Computed values

HfZrTi2Si4 (space group Pm), +0.5% biaxial strain in the (001) plane
functional: PET-OMat-S (machine-learned potential)
volume per atom: 16.4 Å³/atom

Ta2InC (space group P6_3/mmc)
functional: DFT (PBEsol)
remark: doubtful: it includes the strain energy of another functional's geometry
formation energy per atom: -0.46 eV atom⁻¹

cristobalite-type aluminium orthophosphate (space group I-4)
functional: DFT (PBE)
computed E_g: 5.65 eV
observed: AlPO4 (phase not stated): optical gap 8.1 eV

Li2BiNbO6 (space group R3)
functional: PBE+U
remark: doubtful
hole effective mass (harmonic mean over directions): 3.179 m0